Calculations on the (110) surface of Sc2IrO6 [P42/mnm] (ending in O over 2 O) with DFT (r2SCAN) yield an outward displacement of the outermost O atoms relative to the slab centre of -0.10 Å.

With DFT (r2SCAN), we obtain for CaAs2 (1 0 0) [No. 11] (terminated by Ca over As) an outward displacement of the outermost Ca atoms relative to the slab centre of -0.38 Å.

With DFT (r2SCAN), we obtain for the (100) surface of Cd4Al6O12Te [I-43m] (ending in half a plane of Al over 2 Cd) an outward displacement of the outermost Al atoms relative to the slab centre of -1.94 Å.

Calculations on cryolite-type Na3ScF6 (1 0 -1) (terminated by F over F) with DFT (r2SCAN) yield an outward displacement of the outermost F atoms relative to the slab centre of -0.28 Å.

Calculations on BiCuW2O8 (0 1 0) [No. 2] (terminated by half a layer of BiCu over O) with DFT (r2SCAN) yield an outward displacement of the outermost Bi atoms relative to the slab centre of -0.37 Å and an outward displacement of the outermost Cu atoms relative to the slab centre of -1.13 Å.

With r2SCAN+U, we obtain for Sc2CrF8 (0 1 0) [No. 12] (terminated by 2 F over Sc2CrF4) an outward displacement of the outermost F atoms relative to the slab centre of 0.02 Å.

Calculations on mullite-type Al8O5(BO4)(BO3)3 (1 0 0) (terminated by O (out of 3 O) over O (out of AlO5), half a layer of Al, O, AlO4 (out of AlO5), 2 O (out of 3 O) and B) with DFT (r2SCAN) yield an outward displacement of the outermost O atoms relative to the slab centre of -0.16 Å.

With DFT (r2SCAN), we obtain for the (1 0 3) face of Ba2CaCu2HgO6 (Hg1212) (terminated by O over O and Ba) an outward displacement of the outermost O atoms relative to the slab centre of -0.60 Å.

With DFT (r2SCAN), we obtain for BaCr2As2 (1 0 1) [No. 139] (terminated by half a layer of Ba over Cr) an outward displacement of the outermost Ba atoms relative to the slab centre of -0.31 Å.

With DFT (r2SCAN), we obtain for Ta4Nb3 (10-17) [No. 166] (terminated by Ta4Nb3 over Ta4Nb3) an outward displacement of the outermost Ta atoms relative to the slab centre of -0.12 Å and an outward displacement of the outermost Nb atoms relative to the slab centre of -0.10 Å.

With r2SCAN+rVV10, we obtain for MgZnTe2 (1 0 1) [No. 122] (terminated by half a layer of Te over Mg) an outward displacement of the outermost Te atoms relative to the slab centre of 0.07 Å.

Calculations on the (010) surface of Sc2NiSi2 [C2/m] (ending in Sc2NiSi2 over Sc2NiSi2) with DFT (r2SCAN) yield an outward displacement of the outermost Sc atoms relative to the slab centre of -0.07 Å and an outward displacement of the outermost Ni atoms relative to the slab centre of -0.18 Å.

With DFT (r2SCAN), we obtain for the (100) surface of Y2Pd2In [P4/mbm] (ending in half a plane of In over Pd) an outward displacement of the outermost In atoms relative to the slab centre of -0.28 Å.

With DFT (r2SCAN), we obtain for the (010) surface of CsKMo3O10 [P-1] (ending in K over O) an outward displacement of the outermost K atoms relative to the slab centre of -0.25 Å.

With DFT (r2SCAN), we obtain for Sc3NiC4 (0 0 1) [No. 71] (terminated by Sc over 2 C) an outward displacement of the outermost Sc atoms relative to the slab centre of -0.08 Å.

With DFT (r2SCAN), we obtain for Sr2IrO4 (1 0 1) [No. 139] (terminated by half a layer of O over Sr) an outward displacement of the outermost O atoms relative to the slab centre of -0.09 Å.

Calculations on the (40-1) surface of Ta2PdSe6 [C2/m] (ending in Se over Se, Ta, Se and Pd) with r2SCAN+rVV10 yield an outward displacement of the outermost Se atoms relative to the slab centre of -0.75 Å.

With DFT (r2SCAN), we obtain for CrB-type HfAl (0 2 1) (terminated by Al over Hf) an outward displacement of the outermost Al atoms relative to the slab centre of 0.01 Å.

Calculations on VRhZn (1 0 1) [No. 129] (terminated by half a layer of Rh over VZn) with DFT (r2SCAN) yield an outward displacement of the outermost Rh atoms relative to the slab centre of -0.09 Å.

With DFT (r2SCAN), we obtain for YCu4Al8 (1 1 0) [No. 139] (terminated by half a layer of YCu2 over 2 Al) an outward displacement of the outermost Y atoms relative to the slab centre of -0.17 Å and an outward displacement of the outermost Cu atoms relative to the slab centre of -0.32 Å.

Calculations on K2CoCl4 (0 0 1) [No. 14] (terminated by K over Cl) with r2SCAN+U+rVV10 yield an outward displacement of the outermost K atoms relative to the slab centre of -0.46 Å.

Calculations on the (100) surface of SrPtGe [P213] (ending in Pt over Sr) with DFT (r2SCAN) yield an outward displacement of the outermost Pt atoms relative to the slab centre of -0.56 Å.

Calculations on WCoB (1 0 0) [No. 62] (terminated by B over Co) with DFT (r2SCAN) yield an outward displacement of the outermost B atoms relative to the slab centre of -0.23 Å.

Calculations on KNb3O8 (1 0 0) [No. 63] (terminated by KNb3O8 over KNb3O8) with DFT (r2SCAN) yield an outward displacement of the outermost K atoms relative to the slab centre of -0.26 Å and an outward displacement of the outermost Nb atoms relative to the slab centre of 0.00 Å.